{"formula": "polar orthorhombic (Pca21) HfO2 with Mg on 3.12% of the cation sites and compensating vacancies on 1.56% of the O sites", "case": "(111) film at -3% biaxial strain, one quasi-random Hf31MgO63 cell", "xc": "r2SCAN+rVV10", "effective coordination of Mg atoms": 5.5, "average bond length of Mg [Å]": 2.066, "effective coordination of Hf atoms": 6.7, "average bond length of Hf [Å]": 2.107, "effective coordination of O atoms": 3.4, "average bond length of O [Å]": 2.105}